Simulation summary

When a-Si$_{0.471}$C$_{0.165}$N$_{0.365}$:H (15 at.% H, ρ = 2.283 g/cm³) is calculated with r2SCAN+rVV10 (remark: a learned potential made the glass), the modulus of elasticity in tension is 149 GPa, the average bond distance is 1.821 Å, the formation energy is -0.499 eV atom⁻¹ and the pressure (−Tr(σ)/3) is -5.3 GPa.